compound & system & theory & remark & result \\
\hline
Si(001)-(2×1):Cl with rebonded SB steps & reaction SiH3(g) + Cl* → SiH3Cl(g) (abstraction by a radical) at a surface Si atom that is rebonded to a step, 4.73 nm² surface cell & transition-state theory on r²SCAN+rVV10 & this method missed its lab check on barriers; a barrierless path may exist & log10 of the rate of crossing the barrier in s⁻¹ (from the gas at 1 Torr, per free site, 800 °C) 4.5; log10 of the rate of crossing the barrier in s⁻¹ (from the gas at 1 Torr, per free site, 1000 °C) 4.3 \\
amorphous SiO$_{2}$ with 4.1 × 10¹⁴ Si-CH$_{3}$ groups/cm² & etch step (*O)3Si(CH3) + HF(g) → (*O)3SiF + CH4(g) (HF replacing CH3), at the Si atom initially coordinated to three O at 1.61, 1.64 and 1.66 Å and one C at 1.84 Å, breaking the 1.84 Å bond, 1.45 nm² supercell & transition-state theory on HSE06-D3(BJ)//r²SCAN+rVV10 with a ωB97M-V cluster correction & r2SCAN+rVV10 missed its lab check on barriers; may include the release of crowding strain; one patch of a glass that a learned potential made; one site of one small amorphous model & log10 of the rate of crossing the barrier in s⁻¹ (from the gas at 1 Torr, per free site, 25 °C) -26.4; log10 of the rate of crossing the barrier in s⁻¹ (from the gas at 1 Torr, per free site, 250 °C) -14.0; log10 of the rate of crossing the barrier in s⁻¹ (from the gas at 1 Torr, per free site, 600 °C) -7.4; log10 of the rate constant of crossing the barrier in s⁻¹ (from the adsorbed state, 25 °C) -23.0; log10 of the rate constant of crossing the barrier in s⁻¹ (from the adsorbed state, 250 °C) -8.2; log10 of the rate constant of crossing the barrier in s⁻¹ (from the adsorbed state, 600 °C) -0.4 \\
Si$_{0.5}$Ge$_{0.5}$(100)-2×1 with one H saturating the dangling bond of each dimer atom & etch step (*Ge)(*GeH)(*Si)SiH + HF(g) → (*Ge)(*GeH)SiHF + *SiH (HF breaking the Si-Si back bond), reactant geometry at Si: r(Si–H) = 1.49, r(Si–Si) = 2.36, r(Si–Ge) = 2.40 and 2.45 Å, scissile bond 2.36 Å, A$_{cell}$ = 1.22 nm² & transition-state theory on r²SCAN+rVV10 & this method missed its lab check on barriers; one random arrangement of the alloy & log10 of the rate of crossing the barrier in s⁻¹ (from the gas at 1 Torr, per free site, 25 °C) -18.5; log10 of the rate of crossing the barrier in s⁻¹ (from the gas at 1 Torr, per free site, 250 °C) -9.1; log10 of the rate of crossing the barrier in s⁻¹ (from the gas at 1 Torr, per free site, 600 °C) -4.0; log10 of the rate constant of crossing the barrier in s⁻¹ (from the adsorbed state, 25 °C) -12.9; log10 of the rate constant of crossing the barrier in s⁻¹ (from the adsorbed state, 250 °C) -2.2 \\
Ge(001) surface with a 2×1 surface unit cell and Br termination & reaction H2(g) + Br* → H* + HBr(g) (exchange with a surface group; the two bonds swap partners) at a surface Ge atom, 2.56 nm² surface cell & transition-state theory on RPBE//r²SCAN+rVV10 & not checked against measurements & log10 of the rate of crossing the barrier in s⁻¹ (from the gas at 1 Torr, per free site, 300 °C) -15.6; log10 of the rate of crossing the barrier in s⁻¹ (from the gas at 1 Torr, per free site, 400 °C) -12.6; log10 of the rate of crossing the barrier in s⁻¹ (from the gas at 1 Torr, per free site, 500 °C) -10.5 \\
hydroxylated ($\bar{1}$11) surface of monoclinic HfO$_{2}$, bearing 2.3 terminal and 2.3 bridging OH groups per square nanometre & reaction O-Hf(NEt2)3* + H2O → O-Hf(NEt2)2(OH)* + HNEt2 (co-reactant's ligand exchange; following O-H* + Hf(NEt2)4 → O-Hf(NEt2)3* + HNEt2; the grafted Hf is bonded to two O of the surface), 1.31 nm² surface cell & transition-state theory on HSE06-D3(BJ)//r²SCAN+rVV10 & r2SCAN+rVV10 missed its lab check on barriers; a higher saddle may lie on the way; the barrier may be largely the molecule's release from another site & log10 of the rate of crossing the barrier in s⁻¹ (from the gas at 1 Torr, per free site, 300 °C) -2.9; log10 of the rate of crossing the barrier in s⁻¹ (from the gas at 1 Torr, per free site, 400 °C) -2.2; log10 of the rate constant of crossing the barrier in s⁻¹ (from the adsorbed state, 100 °C) -9.5; log10 of the rate constant of crossing the barrier in s⁻¹ (from the adsorbed state, 200 °C) -4.8; log10 of the rate constant of crossing the barrier in s⁻¹ (from the adsorbed state, 300 °C) -1.7; log10 of the rate constant of crossing the barrier in s⁻¹ (from the adsorbed state, 400 °C) 0.4 \\
bare β-Si3N4(0001) & etch step CF4(g) → CF2 (on 1 N) + 2 F (each on 1 Si) (CF4 breaking its C-F bond), 1.50 nm² cell & transition-state theory on r²SCAN+rVV10 & not checked against measurements; the surface is metastable, as it has a lower form & log10 of the rate of crossing the barrier in s⁻¹ (from the gas at 1 Torr, per free site, 25 °C) 0.5; log10 of the rate of crossing the barrier in s⁻¹ (from the gas at 1 Torr, per free site, 250 °C) 1.5; log10 of the rate of crossing the barrier in s⁻¹ (from the gas at 1 Torr, per free site, 600 °C) 2.3; log10 of the rate constant of crossing the barrier in s⁻¹ (from the adsorbed state, 25 °C) 5.1; log10 of the rate constant of crossing the barrier in s⁻¹ (from the adsorbed state, 250 °C) 8.7; log10 of the rate constant of crossing the barrier in s⁻¹ (from the adsorbed state, 600 °C) 10.6 \\
hydrogen-covered Si(001)-(2×1) surface, apart from the reaction site, with one carbon atom directly underneath that site & reaction Ge2H6(g) → GeH3* + GeH3* (dissociative adsorption) at the two atoms of one dimer (bare Si and bare Si), 2.36 nm² surface cell & transition-state theory on HSE06-D3(BJ)//r²SCAN+rVV10 with a ωB97M-V cluster correction & r2SCAN+rVV10 missed its lab check on barriers; a lower path may exist & log10 of the rate of crossing the barrier in s⁻¹ (from the gas at 1 Torr, per free site, 400 °C) -0.4; log10 of the rate of crossing the barrier in s⁻¹ (from the gas at 1 Torr, per free site, 600 °C) 0.0; log10 of the rate of crossing the barrier in s⁻¹ (from the gas at 1 Torr, per free site, 800 °C) 0.3; log10 of the rate of crossing the barrier in s⁻¹ (from the gas at 1 Torr, per free site, 1000 °C) 0.6; log10 of the rate constant of crossing the barrier in s⁻¹ (from the adsorbed state, 400 °C) 6.1; log10 of the rate constant of crossing the barrier in s⁻¹ (from the adsorbed state, 600 °C) 7.5 \\